Ta on Ru's site in amorphous Ru50Ta50, mean over sites
functional: PBEsol on r2SCAN geometries
remark: not checked against measurements; a learned potential made the glass; only 2 sites gave a value; sites were chosen for an easy hop of the host's atom
binding energy to a neighboring Ru vacancy (positive = attractive): 0.04 eV
energy barrier for hopping into an adjacent Ru vacancy: 0.38 eV

an isolated pair of neutral Al and Ni atoms, lowest electronic state found, head-on collision, by centre-of-mass energy
functional: scalar-relativistic MP2
remark: not checked against measurements
closest-approach distance at 30 eV: 1.097 Å
closest-approach distance at 300 eV: 0.663 Å
closest-approach distance at 1000 eV: 0.4469 Å
closest-approach distance at 3000 eV: 0.296 Å

amorphous InGaZnO4 of low density (5.24 g/cm³), O atom (bonded to 2 In and 2 Zn; 3.77 Å from the defect) at interstitial H (charge -1; as H on metal; nearest metals Ga at 1.6 Å, Zn at 1.8 Å, Ga at 3.0 Å, Zn at 3.2 Å and Ga at 3.3 Å)
functional: LAK on r2SCAN geometries
remark: such values missed their lab check; a learned potential made the glass; usually not the lowest form at this charge
¹⁷O quadrupole coupling constant (C_Q): 1.95 MHz

gallium arsenide (GaAs) in F-43m, P_As at the (110) APB, after in-plane rigid-body translation from the ideal configuration, in the 0 charge state
functional: PBEsol on rescaled r2SCAN geometries (VASP)
remark: not checked against measurements; the reference site may not be converged
ΔE_seg (site adjacent to the fault plane, nearest position, negative = segregation favored): 0.022 eV
E_seg at the most stable site near the fault, negative for binding: -0.022 eV

CH3CH2CH2CH3 on Al/Ni-terminated NiAl(110)
functional: rev-vdW-DF2
intramolecular C–C bond length of the adsorbed species: 1.53 Å

gas-phase dissociative electron attachment e⁻ + Pt(MeCp)Me2 → Pt(MeCp)Me + CH3⁻
functional: ωB97M-V//ωB97X-D3(BJ)
remark: not checked against measurements; a ground state's spin is unsure
0 K thermochemical threshold energy: 2.53 eV

hafnium oxide (HfO2) in P21/c, monoclinic baddeleyite phase, a < b < c, β = 100°, [001] tension, all other stress components relaxed
functional: r²SCAN
lowest vibrational frequency of a small supercell strained 7.2% in tension (rigid translations removed, imaginary shown as negative): 2.31 THz

gaseous Pt(CO)2, name: dicarbonylplatinum
functional: ωB97M-V//ωB97X-D3(BJ)
remark: unsure, as CCSD(T) disagrees
IE_ad: 8.71 eV

clean (100)-oriented TiN surface, reaction Ru(tmm)(CO)3 → Ru(tmm)(CO)2* + CO* (Ru(tmm)(CO)3 = tricarbonyl(trimethylenemethane)ruthenium) at a full inhibitor layer of butanal (bound by butanal → C4H7O* + ½ H2; 5.6 per nm²), 1.78 nm² supercell, gas pressure 10 Pa
functional: transition-state theory on rev-vdW-DF2//r2SCAN+rVV10
remark: not checked against measurements; a higher saddle may lie on the way; from a constrained structure, not a true saddle; its electronic state is in doubt; the inhibitors move aside, over an unknown barrier; with estimated vibrations
Arrhenius activation energy Ea with the adsorbed state as initial state, T = 250 °C: 2.58 eV
log10 of the first-order rate constant for reaction of the adsorbed species, in s⁻¹, at 250 °C: -13.6
log10(forward TOF / s⁻¹) at 250 °C, without the back reaction: -24.3

neutral complex [Ti(C6H11NO4)(OH)2] in water, octahedral, singlet, ligand bound by 1 alcohol O, 1 alcohol OH, 1 amine N and 1 carboxyl O, protonated at coordinated alcohol O; ligand, in any protonation state: bicinate
functional: B3LYP-D4/C-PCM with 12 explicit outer waters
no. of H-bonds accepted from outer H₂O: 6

cubic boron arsenide, O_As center, net charge -1, 2 unpaired e⁻, O relaxes away from the ideal site, 1E20 defects/cc, no scattering by free electrons or holes
functional: PBEsol (partly with r2SCAN force constants) + T-matrix and Boltzmann transport
remark: the same calculation in r2SCAN missed its lab check on dopants that give free carriers; leaves out scattering by the defect's spin or reorientation; from a small supercell, whose images affect the defect strongly
average phonon-defect scattering rate at 1.5 THz: 1.0 ns⁻¹
average phonon-defect scattering rate at 2 THz: 3.5 ns⁻¹
average phonon-defect scattering rate at 3 THz: 23 ns⁻¹
average phonon-defect scattering rate at 4 THz: 89 ns⁻¹
average phonon-defect scattering rate at 6 THz: 87 ns⁻¹
average phonon-defect scattering rate at 8 THz: 78 ns⁻¹

AlCl3 on clean Ni(111), molecular adsorbate, areal density 1.20 nm⁻²
functional: r2SCAN+rVV10
remark: at best metastable, as a reacted form is lower in r2SCAN+rVV10
shortest Al-Ni bond length between adsorbate and surface: 2.33 Å
shortest Cl-Ni bond length between adsorbate and surface: 2.36 Å
largest adsorption-induced change in Al-Cl bond length: 0.188 Å

CH3C(CH3)NH* on W(110)
functional: detailed balance with unit sticking on r2SCAN+rVV10//rev-vdW-DF2
remark: the same calculation in rev-vdW-DF2 missed its lab check on binding energies
log10 k_des (s⁻¹) at 200 °C: -8.2
log10 k_des (s⁻¹) at 300 °C: -3.5
log10 k_des (s⁻¹) at 400 °C: -0.3

reaction Mo(C6H6)2* + O* → Mo(cyclo[CCHCHCHCHCH])(C6H6)* + OH* on Mo(110) precovered with 4.6 O per nm², lateral cell area: 1.75 nm²
functional: RPBE//rev-vdW-DF2
remark: the clean surface's cell may differ in width
ΔEa,app (covered − clean), with gas-phase reference states: 0.58 eV

indium gallium oxide (amorphous, 1 In per 2 Ga), In atom (bonded to 5 O at 2.09 to 2.18 Å), non-defective cell, melt-quench realization 1
functional: r²SCAN
remark: such values missed their lab check, which had only other elements; a learned potential made the glass
¹¹⁵In quadrupolar coupling constant C_Q: 211 MHz
quadrupole asymmetry parameter η: 0.86

interstitial hydrogen in amorphous indium gallium zinc oxide (In:Ga:Zn = 3:1:2), 168-atom cell, configuration 6, Fermi energy at the conduction band edge, ½H2 reference
functional: HSE06 (relaxed in HSE06)
remark: a learned potential made the glass; not checked against measurements
formation energy at the most stable site in charge state +1: -1.07 eV
minimum formation energy across sites in the -1 charge state, excluding non-hydride configurations at -1: 0.94 eV

amorphous oxide with a metal composition of In:Ga:Zn = 1:1:2, In atom (bonded to 6 O at 2.11 to 2.37 Å), non-defective cell, melt-quench realization 4
functional: r²SCAN
remark: such values missed their lab check, which had only other elements; a learned potential made the glass; the sign means little, as η is near 1
¹¹⁵In quadrupolar coupling constant C_Q: -157 MHz
quadrupole asymmetry parameter η: 0.95

gas-phase reaction Zr(nPr)Cl3 → ZrCl3 + nPr
functional: r2SCAN-D4//PBE0-D3(BJ)
remark: not checked against measurements
bond dissociation enthalpy (BDE) at 298 K: 262.8 kJ mol⁻¹

SiH3N(C(CH3)(NCH3))(CH3)* → SiH2N(C(CH3)(NCH3))(CH3)* + H* on the Si-terminated CoSi2(111) surface
functional: RPBE//rev-vdW-DF2
remark: not checked against measurements
reaction energy relative to isolated adsorbed species, without coadsorbate interactions: -1.52 eV

shorted MIM structure with TiN(001) plates and a (001)-oriented P4mm KNbO3 insulator, 17 cation planes thick, ending in NbO2, rock-salt TiN strained to fit the film, abrupt single-domain model
functional: LDA on r2SCAN+rVV10 geometries
remark: not checked against measurements; the electrode is strained by up to 6.0%; sensitive to the k-mesh; carriers spilled into the film in r2SCAN+rVV10, so barriers and fields reflect a pinned band edge, not the interface
E⊥ in the film (normal to the film plane, negative if opposing P): -0.1 MV/cm

amorphous Si3N4 with 4.3×10¹⁴ cm⁻² NH2 and 4.3×10¹⁴ cm⁻² NH, reaction [CH3O3S]* + HfCp(NMe2)3 → NMe2* + [CH3O3S]Hf(C5H5)(NMe2)2 (HfCp(NMe2)3 = (cyclopentadienyl)tris(dimethylamido)hafnium) at a full inhibitor layer of methanesulfonic acid (bound by MeSO3H + NH2* → CH3SO3* + NH3; 3.4 per nm²), 1.16 nm² supercell, gas pressure 10 Pa
functional: transition-state theory on optB88-vdW//r2SCAN+rVV10
remark: not checked against measurements; from a constrained structure, not a true saddle; its edge-sharing tetrahedra may be unusually reactive; one patch of a glass that a learned potential made; the final products' energy is unknown; the slab has a lower form; with estimated vibrations
log10(r_net / s⁻¹) per site at 150 °C, competing reactions neglected: -43.2
log10(r_net / s⁻¹) per site at 250 °C, competing reactions neglected: -35.8
log10(r_net / s⁻¹) per site at 350 °C, competing reactions neglected: -30.7

the gas-phase dissociative electron attachment e⁻ + WOF4(OMe2) → WF4(OMe2) + O⁻
functional: B2GP-PLYP-D3(BJ)//ωB97X-D3(BJ)
remark: not checked against measurements
0 K thermochemical threshold energy: 6.28 eV

Si-Si bond cleavage in SiH(OSiH3)(SiH3)-SiH3 (a cluster model of the native oxide on silicon) by HF2⁻ in aqueous solution, 3 additional explicit water molecules, 1 M etchant, associative mechanism
functional: ωB97M-V/SMD//B3LYP-D4
remark: this method missed its lab check; no saddle was found, so a constrained structure stands in for it
ΔG‡(TS1) vs. separated reactants (Si–F formation, 25 °C): 77.9 kJ mol⁻¹

decomposition of adsorbed Co(CH2CHCH)(CO)3 to adsorbed Co(CO)3 and adsorbed CH2CHCH on Al/Co-terminated CoAl(110)
functional: r2SCAN+rVV10//rev-vdW-DF2
remark: the same calculation in rev-vdW-DF2 missed its lab check; the energy of spin polarization is rev-vdW-DF2's; the program warned about an electronic state; the slab's lower magnetic state isn't used
forward activation barrier from the adsorbed reactant: 0.03 eV

bare Ru(0001), reaction HfCl4 → HfCl4* (between the inhibitors) at a full inhibitor layer of ethanol (bound by EtOH → C2H5O* + ½ H2; 5.7 per nm²), 1.57 nm² cell, gas at 10 Pa
functional: transition-state theory on optB88-vdW//r2SCAN+rVV10
remark: not checked against measurements; from a constrained structure, not a true saddle; the inhibitors move aside, over an unknown barrier; the top may be a constrained point on the way into the layer; with estimated vibrations
Arrhenius activation energy Ea with the adsorbed state as initial state, T = 250 °C: 0.14 eV
log10 of the first-order rate constant for reaction of the adsorbed species, in s⁻¹, at 250 °C: 10.7
base-10 logarithm of the reverse rate coefficient in s⁻¹ at 250 °C: -2.2
log10 of the reaction probability at 250 °C: -3.8

wurtzite GaN with As on 8.33% of the anion sites, stress-free, Ga48N44As4 cell
functional: LDA
remark: not checked against measurements
longitudinal sound velocity v33^D: 7.75 km s⁻¹

Co–Xe pair (neutral atoms, isolated), lowest-energy electronic solution found, vs. two non-interacting atoms
functional: scalar-relativistic LDA
remark: not checked against measurements
E_int at R = 0.3 Å: 8927.3 eV
E_int at R = 0.35 Å: 6006.3 eV
E_int at R = 0.4 Å: 4210.7 eV
E_int at R = 0.45 Å: 3004.7 eV
E_int at R = 0.5 Å: 2141.1 eV
E_int at R = 0.6 Å: 1153.2 eV

gaseous tris(trimethylsilyl)antimony (Sb(SiMe3)3), Sb atom (bonded to 3 Si), isolated, in vacuum
functional: RPBE ΔSCF on r2SCAN+rVV10 geometries
remark: its lab check passed, but lacked some of these elements
ΔEB(Sb 3d5/2) relative to Sb bound to 3 H in SbH3(g): -2.56 eV

the gas-phase reaction MoOCl3 + SiH4 → Mo(O)HCl2 + SiH3Cl
functional: CCSD(T)//PBE0-D3(BJ)
remark: not checked against measurements
enthalpy of activation, ΔH‡, at T = 298 K for a single step, with separated reactants as the zero of enthalpy: 51.0 kJ mol⁻¹

F-for-O substitution in amorphous In-Zn oxide with 1 In to every 1 Zn, at an O position whose bonds measured 1.86 and 1.88 Å to Zn and 2.07 Å to In before the defect was introduced
functional: DD-PBE0
remark: a learned potential made the glass; not checked against measurements; one site in one model
ΔE for filling V_O with ½F2 (q = 0 → +1, EF = E_CBM, negative if favorable): -3.76 eV
ΔE for filling V_O with ½F2 (q = +2 → +1, EF = E_CBM, negative if favorable): -5.18 eV

gaseous TeHCl⁺, doublet, cation of: chlorohydridotellurium
functional: ωB97X-D3(BJ)
charge on the Te atom from Hirshfeld population analysis (HPA): 0.80 e
charge on the H atom from Hirshfeld population analysis (HPA): 0.09 e
charge on the Cl atom from Hirshfeld population analysis (HPA): 0.11 e
Te Hirshfeld spin population: 0.83
H Hirshfeld spin population: 0.01
Cl Hirshfeld spin population: 0.16

NH3 bound to hydroxylated monoclinic ZrO2(-111), areal density of bridging OH 4.5/nm², molecular adsorbate, areal density 0.75 nm⁻²
functional: r2SCAN+rVV10
remark: a bond of the surface opens
shortest N-Zr bond length between adsorbate and surface: 2.40 Å
shortest H···O hydrogen-bond distance (adsorbate N-H donor): 1.98 Å
largest adsorption-induced change in N-H bond length: 0.013 Å